DFT results

Formula  Symmetry  Method  Result
Mg(ClO4)2  P21/c  r2SCAN shifted to the HSE06 gap  refractive index at 589 nm normal to the bc plane 1.59; n (E ∥ b, λ = 589 nm) 1.59; index of refraction along c at a wavelength of 589 nm 1.61
Ca2Mo3O8  P6_3mc  r2SCAN+U shifted to the HSE06 gap  RI at 589 nm (polarization ⊥ c) 2.39; index of refraction along c at a wavelength of 589 nm 2.01